formula & symmetry & theory & energy required to separate the solid into free neutral atoms [eV/atom] & measured \\
\hline
TaNi$_3$ & P2$_1$/m & r2SCAN+rVV10 & 6.11 & - \\
GdAg$_2$ & I4/mmm & r2SCAN+rVV10 & 3.79 & - \\
cubic CoSe2 & Pa-3 & r²SCAN & 3.58 & - \\
delta-titanium hydride & Fm$\bar{3}$m & r2SCAN+rVV10 & 3.76 & TiH2 (phase not stated): cohesive energy 3.59 eV per atom \\
WAl$_4$ & Cm & r2SCAN+rVV10 & 4.81 & - \\
C14 Laves phase NbFe2 & P63/mmc & r²SCAN & 5.28 & - \\
rock-salt cesium fluoride & Fm$\bar{3}$m & r2SCAN+rVV10 & 3.75 & cohesive energy 711 kJ/mol (heats of formation) \\
cubic Laves phase HfMo$_2$ & - & r²SCAN & 6.04 & - \\
bixbyite indium oxide & - & r²SCAN & 4.51 & cohesive energy 4.49 eV per atom \\
manganese tetraboride & P2$_1$/c & r²SCAN & 5.83 & - \\
RuIn$_3$ & P4$_2$/mnm & r²SCAN & 3.61 & - \\
orthorhombic yttrium orthoferrite & Pnma & r2SCAN+rVV10 & 6.44 & - \\